## Li4NI (space group P4/nmm)
DFT-LDA results
remark: doubtful: the gap is so narrow that the bands may be inverted
directional harmonic mean hole mass ⟨1/m_h*⟩⁻¹: 0.898 m_0

## cesium tantalum oxide Cs3TaO4 (space group I-42m)
DFT-LDA results
directional harmonic mean hole mass ⟨1/m_h*⟩⁻¹: 2.576 m_0

## CsKNa2Mg4As4 (space group I4mm)
PET-OMAD-S (machine-learned potential) results
remark: without LO-TO splitting
top zone-centre optical mode: 335 cm-1

## cadmium lead zinc selenide CdPb3Zn4Se8 (space group P3m1), on the lattice of CdHg3Zn4Se8
HSE results
average nearest-neighbor distance: 2.525 Å
average Pb-site bond length (4 nearest neighbors): 2.815 Å